{"formula": "O vacancy with added H near the Al2O3/GaN(0001) interface", "case": "a-Al2O3/GaN(0001) Ga-face, interface 1, 1.1 Å into the a-Al2O3", "xc": "HSE06", "remark": "one site in one model; the passivant doesn't stay bonded at the defect", "net spin moment, q = +2 [μ_B]": 1, "minimum bond length at the H atom (H–O bond), charge state +2 [Å]": 0.964, "net atomic charge on the H atom from IAO population analysis, charge state +2 [e]": 0.38, "largest atomic Hirshfeld spin population, on Ga, charge state +2 [μ_B]": 0.41}
{"formula": "interstitial C close to the interfaces between SiO2 and both polar basal faces of 4H-SiC (model 3)", "case": "3.6 Å into the 4H-SiC from interface 2, the C face, (000-1), of 4H-SiC against SiO2, bonded to 1 C + 3 Si at charge +2, bonded to 1 C + 3 Si at charge -2", "xc": "HSE06", "remark": "one site in one model", "net spin moment, q = 0 [μ_B]": 0.00, "nearest-neighbour distance of the C atom (C–C), q = 0 [Å]": 1.393, "net atomic charge on the C atom from IAO population analysis, charge state 0 [e]": -0.81}
{"formula": "N vacancy decorated with 2 H atoms in the interfacial region of Si3N4 on Si(001)", "case": "3.7 Å into the a-Si3N4 from interface 1", "xc": "HSE06", "remark": "one site in one model; the passivant doesn't stay bonded at the defect", "net spin moment, q = +1 [μ_B]": 0.00}
{"formula": "O vacancy with added 2 H near the interface of SiO2 on Si0.75Ge0.25(110) strained to Si", "case": "0.3 Å into the a-SiO2 from interface 1", "xc": "HSE06", "remark": "one site in one model; the passivant doesn't stay bonded at the defect", "net spin moment, q = +1 [μ_B]": 1, "largest atomic Hirshfeld spin population, on Si, charge state +1 [μ_B]": 0.26}
{"formula": "H interstitial at Si3N4/polar Al0.25Ga0.75N interfaces", "case": "defect bound to 1 N at q = +1 and to 1 Si at q = -1, located in amorphous Si3N4 0.1 Å from interface 2 with N-polar (000-1) Al0.25Ga0.75N", "xc": "HSE06", "remark": "one site in one model; its depth differs with its charge", "net spin moment, q = -1 [μ_B]": 0.00, "minimum bond length at the H atom (H–Si bond), charge state -1 [Å]": 1.476, "net atomic charge on the H atom from IAO population analysis, charge state -1 [e]": -0.15}
{"formula": "one F atom on free-standing graphene with a divacancy whose 4 rim atoms each carry one H", "case": "at its landing site", "xc": "rev-vdW-DF2 on r2SCAN+rVV10 geometries", "total magnetic moment [μ_B]": 0.98}
{"formula": "single HCl on free-standing 1L 1H-MoS2 (one molecule) with one Mo and all six of its S neighbours missing", "case": "at the bottom of the physisorption potential well", "xc": "HSE06-D3(BJ) on r2SCAN+rVV10 geometries", "remark": "the molecule can also react with the sheet", "total magnetic moment [μ_B]": 6, "largest opposing on-site moment, absolute value inside the PAW augmentation sphere [μ_B]": 0.26, "largest absolute atomic moment inside the PAW augmentation sphere [μ_B]": 1.14, "calculated E_gap(Γ) for a sheet supercell of 74 atoms [eV]": 0.67}
{"formula": "H-decorated V_O near the interface between the (001) face of monoclinic HfO2 and amorphous SiO2", "case": "defect depth 0.8 Å from interface 2, host m-HfO2", "xc": "HSE06", "remark": "one site in one model; the passivant doesn't stay bonded at the defect; its depth differs with its charge", "net spin moment, q = +3 [μ_B]": 0.00, "minimum bond length at the H atom (H–O bond), charge state +3 [Å]": 0.967, "net atomic charge on the H atom from IAO population analysis, charge state +3 [e]": 0.41}
{"formula": "C on Si's site near the interface of pseudomorphic Si0.75Ge0.25 on Si(001)", "case": "in Si0.75Ge0.25, 2.1 Å from interface 1, bonded to 4 Si atoms", "xc": "HSE06", "remark": "one site in one model", "net spin moment, q = 0 [μ_B]": 0.00, "minimum bond length at the C atom (C–Si bond), charge state 0 [Å]": 2.002, "net atomic charge on the C atom from IAO population analysis, charge state 0 [e]": -0.81}
{"formula": "Sc on Al's site near the interface of amorphous Al2O3 on amorphous InGaZnO4", "case": "0.5 Å into the amorphous Al2O3 from interface 2, at a site bonded to 4 O", "xc": "HSE06", "remark": "one site in one model", "net spin moment, q = 0 [μ_B]": 0.00, "minimum bond length at the Sc atom (Sc–O bond), charge state 0 [Å]": 1.908, "net atomic charge on the Sc atom from IAO population analysis, charge state 0 [e]": 1.37}
{"formula": "O dangling bond (backed by one Si) with added F near the interface of SiO2 on Si(001)", "case": "4.0 Å into the a-SiO2 from interface 1", "xc": "HSE06", "remark": "one site in one model; the passivant doesn't stay bonded at the defect; the defect moves or rebonds away from this site", "net spin moment, q = -2 [μ_B]": 0.00, "minimum bond length at the F atom (F–Si bond), charge state -2 [Å]": 1.669, "net atomic charge on the F atom from IAO population analysis, charge state -2 [e]": -0.61}
{"formula": "isolated S atom on suspended monolayer h-BN with one B monovacancy", "case": "at its landing site", "xc": "rev-vdW-DF2 on r2SCAN+rVV10 geometries", "total magnetic moment [μ_B]": 1}